Simulation summary

| compound | case | theory | remark | solute binding energy at the most stable site relative to a substitutional site in bulk Ru, negative if bound [eV] |
|---|---|---|---|---|
| W at the Σ7 (0001) twist grain boundary in hcp Ru | one solute atom per 1.33 nm² | r2SCAN meta-GGA | this method missed its lab check | -0.16 |